First-principles data

LaRhSi [P2₁/c] | r²SCAN | electronic density of states at the Fermi level N(E_F): 0.30 per eV per atom
GaPd₃ [Cmcm] | r²SCAN | electronic density of states at the Fermi level N(E_F): 0.41 per eV per atom
PrPt5 [P6/mmm] | r²SCAN | electronic density of states at the Fermi level N(E_F): 0.66 per eV per atom
Pt₈TiZn₂ [C2/m] | r²SCAN | electronic density of states at the Fermi level N(E_F): 0.89 per eV per atom
Ag₂PdPt [R3m] | r²SCAN | electronic density of states at the Fermi level N(E_F): 0.42 per eV per atom
Sr4Bi11 [P-1] | r²SCAN+rVV10 | electronic density of states at the Fermi level N(E_F): 0.47 per eV per atom
Zr3Co2Zn [P4/mmm] | r²SCAN | electronic density of states at the Fermi level N(E_F): 0.43 per eV per atom
GeLaTi [I4/mmm] | r²SCAN | electronic density of states at the Fermi level N(E_F): 0.48 per eV per atom
Al₉BaRu₂ [P6/mmm] | r²SCAN | electronic density of states at the Fermi level N(E_F): 0.39 per eV per atom
GaNi₄Zr [F4̄3m] | r²SCAN | electronic density of states at the Fermi level N(E_F): 0.81 per eV per atom
Sc3PdAl3Ge2 [P-62m] | r²SCAN | electronic density of states at the Fermi level N(E_F): 0.42 per eV per atom
NbPt₂Rh₄ [P1] | r²SCAN | electronic density of states at the Fermi level N(E_F): 1.15 per eV per atom
Al₄Ni₁₅Pt [P4/mmm] | r²SCAN | electronic density of states at the Fermi level N(E_F): 0.76 per eV per atom
MgP₂Ru₂ [I4/mmm] | r²SCAN | electronic density of states at the Fermi level N(E_F): 0.38 per eV per atom
AgNiF4 [Cmmm] | r²SCAN+U | electronic density of states at the Fermi level N(E_F): 0.18 per eV per atom
Sc2Ir4GaSi3 [P-4m2] | r²SCAN | electronic density of states at the Fermi level N(E_F): 0.59 per eV per atom
RhPtCuZn [F-43m] | r²SCAN | electronic density of states at the Fermi level N(E_F): 0.74 per eV per atom
Mg2Pd4Cu3 [C2/m] | r²SCAN | electronic density of states at the Fermi level N(E_F): 0.28 per eV per atom
Ba₂O₅V₂ [P4/mmm] | r²SCAN+U | electronic density of states at the Fermi level N(E_F): 0.28 per eV per atom
Ca2ZnSi2 [C2/m] | r²SCAN | electronic density of states at the Fermi level N(E_F): 0.27 per eV per atom
La₃Tc₄U₂ [C2/m] | r²SCAN | electronic density of states at the Fermi level N(E_F): 0.94 per eV per atom
C₇Y₄ [P2₁/c] | r²SCAN | electronic density of states at the Fermi level N(E_F): 0.005 per eV per atom
RhIrAl4 [C2/m] | r²SCAN | electronic density of states at the Fermi level N(E_F): 0.19 per eV per atom
AgTaTi₂ [P4/mmm] | r²SCAN | electronic density of states at the Fermi level N(E_F): 0.71 per eV per atom